Calculated properties

- gaseous HfI(NMe2), name: (dimethylamido)iodohafnium: binary-encounter-Bethe (BEB) theory on Hartree-Fock orbitals with an ωB97M-V threshold (remark: not checked against measurements; Hartree-Fock's electronic state may differ from DFT's) electron-impact ionization rate coefficient (Maxwellian electrons, kT = 2 eV) 1.6e-15 m³/s, electron-impact ionization rate coefficient (Maxwellian electrons, kT = 3 eV) 8.5e-15 m³/s, electron-impact ionization rate coefficient (Maxwellian electrons, kT = 5 eV) 3.9e-14 m³/s, electron-impact ionization rate coefficient (Maxwellian electrons, kT = 10 eV) 1.6e-13 m³/s
- gaseous HfCl4(AsH3), name: (arsine)tetrachlorohafnium: binary-encounter-Bethe (BEB) theory on Hartree-Fock orbitals with an ωB97M-V threshold (remark: not checked against measurements; Hartree-Fock's electronic state may differ from DFT's) electron-impact ionization rate coefficient (Maxwellian electrons, kT = 2 eV) 3e-16 m³/s, electron-impact ionization rate coefficient (Maxwellian electrons, kT = 3 eV) 3.2e-15 m³/s, electron-impact ionization rate coefficient (Maxwellian electrons, kT = 5 eV) 2.4e-14 m³/s, electron-impact ionization rate coefficient (Maxwellian electrons, kT = 10 eV) 1.4e-13 m³/s
- gaseous Zn(NCO), name: (isocyanato)zinc: binary-encounter-Bethe (BEB) theory on Hartree-Fock orbitals with an ωB97M-V threshold (remark: not checked against measurements) electron-impact ionization rate coefficient (Maxwellian electrons, kT = 2 eV) 2.1e-16 m³/s, electron-impact ionization rate coefficient (Maxwellian electrons, kT = 3 eV) 1.5e-15 m³/s, electron-impact ionization rate coefficient (Maxwellian electrons, kT = 5 eV) 9.1e-15 m³/s, electron-impact ionization rate coefficient (Maxwellian electrons, kT = 10 eV) 4.6e-14 m³/s
- gaseous RhCp(CNMe), name: (cyclopentadienyl)(methyl isocyanide)rhodium: binary-encounter-Bethe (BEB) theory on Hartree-Fock orbitals with an ωB97M-V threshold (remark: not checked against measurements; Hartree-Fock's electronic state may differ from DFT's; a ground state's spin is unsure) electron-impact ionization rate coefficient (Maxwellian electrons, kT = 2 eV) 1.8e-15 m³/s, electron-impact ionization rate coefficient (Maxwellian electrons, kT = 3 eV) 9e-15 m³/s, electron-impact ionization rate coefficient (Maxwellian electrons, kT = 5 eV) 4.2e-14 m³/s, electron-impact ionization rate coefficient (Maxwellian electrons, kT = 10 eV) 1.8e-13 m³/s
- gaseous IrBr2, name: iridium dibromide: binary-encounter-Bethe (BEB) theory on Hartree-Fock orbitals with an ωB97M-V threshold (remark: not checked against measurements; Hartree-Fock's electronic state may differ from DFT's) electron-impact ionization rate coefficient (Maxwellian electrons, kT = 2 eV) 3e-16 m³/s, electron-impact ionization rate coefficient (Maxwellian electrons, kT = 3 eV) 2.7e-15 m³/s, electron-impact ionization rate coefficient (Maxwellian electrons, kT = 5 eV) 1.8e-14 m³/s, electron-impact ionization rate coefficient (Maxwellian electrons, kT = 10 eV) 9.3e-14 m³/s
- gaseous CrO2Br, name: bromodioxochromium: binary-encounter-Bethe (BEB) theory on Hartree-Fock orbitals with an ωB97M-V threshold (remark: not checked against measurements; its ionization threshold is unsure; Hartree-Fock's electronic state may differ from DFT's) electron-impact ionization rate coefficient (Maxwellian electrons, kT = 2 eV) 1.6e-16 m³/s, electron-impact ionization rate coefficient (Maxwellian electrons, kT = 3 eV) 1.5e-15 m³/s, electron-impact ionization rate coefficient (Maxwellian electrons, kT = 5 eV) 1e-14 m³/s, electron-impact ionization rate coefficient (Maxwellian electrons, kT = 10 eV) 5.7e-14 m³/s
- gaseous TaF3, name: tantalum trifluoride: binary-encounter-Bethe (BEB) theory on Hartree-Fock orbitals with an ωB97M-V threshold (remark: not checked against measurements; Hartree-Fock's electronic state may differ from DFT's) electron-impact ionization rate coefficient (Maxwellian electrons, kT = 2 eV) 3.6e-16 m³/s, electron-impact ionization rate coefficient (Maxwellian electrons, kT = 3 eV) 2e-15 m³/s, electron-impact ionization rate coefficient (Maxwellian electrons, kT = 5 eV) 9.5e-15 m³/s, electron-impact ionization rate coefficient (Maxwellian electrons, kT = 10 eV) 4.3e-14 m³/s
- gaseous CF4, name: carbon tetrafluoride: binary-encounter-Bethe (BEB) theory on Hartree-Fock orbitals with an ωB97M-V threshold (remark: not checked against measurements; its ionization threshold is unsure) electron-impact ionization rate coefficient (Maxwellian electrons, kT = 2 eV) 5.4e-18 m³/s, electron-impact ionization rate coefficient (Maxwellian electrons, kT = 3 eV) 1.2e-16 m³/s, electron-impact ionization rate coefficient (Maxwellian electrons, kT = 5 eV) 1.7e-15 m³/s, electron-impact ionization rate coefficient (Maxwellian electrons, kT = 10 eV) 1.7e-14 m³/s
- gaseous Pb(OH), name: hydroxolead: binary-encounter-Bethe (BEB) theory on Hartree-Fock orbitals with an ωB97M-V threshold (remark: not checked against measurements; too low, as an outer core shell is left out) electron-impact ionization rate coefficient (Maxwellian electrons, kT = 2 eV) 8.3e-16 m³/s, electron-impact ionization rate coefficient (Maxwellian electrons, kT = 3 eV) 3.9e-15 m³/s, electron-impact ionization rate coefficient (Maxwellian electrons, kT = 5 eV) 1.6e-14 m³/s, electron-impact ionization rate coefficient (Maxwellian electrons, kT = 10 eV) 5.8e-14 m³/s
- gaseous WI, name: tungsten monoiodide: binary-encounter-Bethe (BEB) theory on Hartree-Fock orbitals with an ωB97M-V threshold (remark: not checked against measurements; its ionization threshold is unsure; Hartree-Fock's electronic state may differ from DFT's) electron-impact ionization rate coefficient (Maxwellian electrons, kT = 2 eV) 1.2e-15 m³/s, electron-impact ionization rate coefficient (Maxwellian electrons, kT = 3 eV) 6.8e-15 m³/s, electron-impact ionization rate coefficient (Maxwellian electrons, kT = 5 eV) 3.2e-14 m³/s, electron-impact ionization rate coefficient (Maxwellian electrons, kT = 10 eV) 1.2e-13 m³/s
- gaseous InCl(AsH3), name: (arsine)chloroindium: binary-encounter-Bethe (BEB) theory on Hartree-Fock orbitals with an ωB97M-V threshold (remark: not checked against measurements) electron-impact ionization rate coefficient (Maxwellian electrons, kT = 2 eV) 5.5e-16 m³/s, electron-impact ionization rate coefficient (Maxwellian electrons, kT = 3 eV) 4e-15 m³/s, electron-impact ionization rate coefficient (Maxwellian electrons, kT = 5 eV) 2.3e-14 m³/s, electron-impact ionization rate coefficient (Maxwellian electrons, kT = 10 eV) 1e-13 m³/s
- gaseous SbFBr2, name: dibromofluoroantimony: binary-encounter-Bethe (BEB) theory on Hartree-Fock orbitals with an ωB97M-V threshold (remark: not checked against measurements) electron-impact ionization rate coefficient (Maxwellian electrons, kT = 2 eV) 2.9e-16 m³/s, electron-impact ionization rate coefficient (Maxwellian electrons, kT = 3 eV) 2.6e-15 m³/s, electron-impact ionization rate coefficient (Maxwellian electrons, kT = 5 eV) 1.8e-14 m³/s, electron-impact ionization rate coefficient (Maxwellian electrons, kT = 10 eV) 9e-14 m³/s
- gaseous GaI2, name: gallium diiodide: binary-encounter-Bethe (BEB) theory on Hartree-Fock orbitals with an ωB97M-V threshold (remark: not checked against measurements) electron-impact ionization rate coefficient (Maxwellian electrons, kT = 2 eV) 7.9e-16 m³/s, electron-impact ionization rate coefficient (Maxwellian electrons, kT = 3 eV) 5.4e-15 m³/s, electron-impact ionization rate coefficient (Maxwellian electrons, kT = 5 eV) 2.9e-14 m³/s, electron-impact ionization rate coefficient (Maxwellian electrons, kT = 10 eV) 1.2e-13 m³/s
- gaseous VO2Cl, name: chlorodioxovanadium: binary-encounter-Bethe (BEB) theory on Hartree-Fock orbitals with an ωB97M-V threshold (remark: not checked against measurements; its ionization threshold is unsure; Hartree-Fock's electronic state may differ from DFT's) electron-impact ionization rate coefficient (Maxwellian electrons, kT = 2 eV) 7.6e-17 m³/s, electron-impact ionization rate coefficient (Maxwellian electrons, kT = 3 eV) 8.9e-16 m³/s, electron-impact ionization rate coefficient (Maxwellian electrons, kT = 5 eV) 7.6e-15 m³/s, electron-impact ionization rate coefficient (Maxwellian electrons, kT = 10 eV) 4.8e-14 m³/s
- gaseous In(MeCp)Me2, name: dimethyl(methylcyclopentadienyl)indium: binary-encounter-Bethe (BEB) theory on Hartree-Fock orbitals with an ωB97M-V threshold (remark: not checked against measurements) electron-impact ionization rate coefficient (Maxwellian electrons, kT = 2 eV) 1.2e-15 m³/s, electron-impact ionization rate coefficient (Maxwellian electrons, kT = 3 eV) 7.1e-15 m³/s, electron-impact ionization rate coefficient (Maxwellian electrons, kT = 5 eV) 3.8e-14 m³/s, electron-impact ionization rate coefficient (Maxwellian electrons, kT = 10 eV) 1.7e-13 m³/s
- gaseous ZrMeCl2, name: dichloro(methyl)zirconium: binary-encounter-Bethe (BEB) theory on Hartree-Fock orbitals with an ωB97M-V threshold (remark: not checked against measurements; Hartree-Fock's electronic state may differ from DFT's) electron-impact ionization rate coefficient (Maxwellian electrons, kT = 2 eV) 4.8e-16 m³/s, electron-impact ionization rate coefficient (Maxwellian electrons, kT = 3 eV) 3.3e-15 m³/s, electron-impact ionization rate coefficient (Maxwellian electrons, kT = 5 eV) 2e-14 m³/s, electron-impact ionization rate coefficient (Maxwellian electrons, kT = 10 eV) 1e-13 m³/s
- gaseous HfCp(NH2), name: amido(cyclopentadienyl)hafnium: binary-encounter-Bethe (BEB) theory on Hartree-Fock orbitals with an ωB97M-V threshold (remark: not checked against measurements; Hartree-Fock's electronic state may differ from DFT's; spin-contaminated) electron-impact ionization rate coefficient (Maxwellian electrons, kT = 2 eV) 2.5e-15 m³/s, electron-impact ionization rate coefficient (Maxwellian electrons, kT = 3 eV) 1.1e-14 m³/s, electron-impact ionization rate coefficient (Maxwellian electrons, kT = 5 eV) 4.5e-14 m³/s, electron-impact ionization rate coefficient (Maxwellian electrons, kT = 10 eV) 1.7e-13 m³/s
- gaseous SiH2(SMe2), name: (dimethyl sulfide)dihydridosilicon: binary-encounter-Bethe (BEB) theory on Hartree-Fock orbitals with an ωB97M-V threshold (remark: not checked against measurements) electron-impact ionization rate coefficient (Maxwellian electrons, kT = 2 eV) 1.1e-15 m³/s, electron-impact ionization rate coefficient (Maxwellian electrons, kT = 3 eV) 6e-15 m³/s, electron-impact ionization rate coefficient (Maxwellian electrons, kT = 5 eV) 2.8e-14 m³/s, electron-impact ionization rate coefficient (Maxwellian electrons, kT = 10 eV) 1.2e-13 m³/s
- gaseous Ti(OEt), name: ethoxotitanium: binary-encounter-Bethe (BEB) theory on Hartree-Fock orbitals with an ωB97M-V threshold (remark: not checked against measurements; Hartree-Fock's electronic state may differ from DFT's; a ground state's spin is unsure) electron-impact ionization rate coefficient (Maxwellian electrons, kT = 2 eV) 1.7e-15 m³/s, electron-impact ionization rate coefficient (Maxwellian electrons, kT = 3 eV) 7e-15 m³/s, electron-impact ionization rate coefficient (Maxwellian electrons, kT = 5 eV) 2.7e-14 m³/s, electron-impact ionization rate coefficient (Maxwellian electrons, kT = 10 eV) 1e-13 m³/s
- gaseous SiH(OH)2, name: hydridodihydroxosilicon: binary-encounter-Bethe (BEB) theory on Hartree-Fock orbitals with an ωB97M-V threshold (remark: not checked against measurements) electron-impact ionization rate coefficient (Maxwellian electrons, kT = 2 eV) 2.8e-16 m³/s, electron-impact ionization rate coefficient (Maxwellian electrons, kT = 3 eV) 1.7e-15 m³/s, electron-impact ionization rate coefficient (Maxwellian electrons, kT = 5 eV) 9e-15 m³/s, electron-impact ionization rate coefficient (Maxwellian electrons, kT = 10 eV) 4.4e-14 m³/s
- gaseous ZnEt(OSiH3), name: ethyl(siloxo)zinc: binary-encounter-Bethe (BEB) theory on Hartree-Fock orbitals with an ωB97M-V threshold (remark: not checked against measurements) electron-impact ionization rate coefficient (Maxwellian electrons, kT = 2 eV) 2.3e-16 m³/s, electron-impact ionization rate coefficient (Maxwellian electrons, kT = 3 eV) 2.1e-15 m³/s, electron-impact ionization rate coefficient (Maxwellian electrons, kT = 5 eV) 1.5e-14 m³/s, electron-impact ionization rate coefficient (Maxwellian electrons, kT = 10 eV) 8.5e-14 m³/s
- gaseous BH2(AsH3), name: (arsine)dihydridoboron: binary-encounter-Bethe (BEB) theory on Hartree-Fock orbitals with an ωB97M-V threshold (remark: not checked against measurements) electron-impact ionization rate coefficient (Maxwellian electrons, kT = 2 eV) 9.3e-16 m³/s, electron-impact ionization rate coefficient (Maxwellian electrons, kT = 3 eV) 4.2e-15 m³/s, electron-impact ionization rate coefficient (Maxwellian electrons, kT = 5 eV) 1.8e-14 m³/s, electron-impact ionization rate coefficient (Maxwellian electrons, kT = 10 eV) 7.2e-14 m³/s
- gaseous GeH3Me, name: methylgermane: binary-encounter-Bethe (BEB) theory on Hartree-Fock orbitals with an ωB97M-V threshold (remark: not checked against measurements) electron-impact ionization rate coefficient (Maxwellian electrons, kT = 2 eV) 1.4e-16 m³/s, electron-impact ionization rate coefficient (Maxwellian electrons, kT = 3 eV) 1.4e-15 m³/s, electron-impact ionization rate coefficient (Maxwellian electrons, kT = 5 eV) 1e-14 m³/s, electron-impact ionization rate coefficient (Maxwellian electrons, kT = 10 eV) 5.4e-14 m³/s
- gaseous nBuNH2, name: butylamine: binary-encounter-Bethe (BEB) theory on Hartree-Fock orbitals with an ωB97M-V threshold (remark: not checked against measurements) electron-impact ionization rate coefficient (Maxwellian electrons, kT = 2 eV) 2.4e-16 m³/s, electron-impact ionization rate coefficient (Maxwellian electrons, kT = 3 eV) 2e-15 m³/s, electron-impact ionization rate coefficient (Maxwellian electrons, kT = 5 eV) 1.5e-14 m³/s, electron-impact ionization rate coefficient (Maxwellian electrons, kT = 10 eV) 8.3e-14 m³/s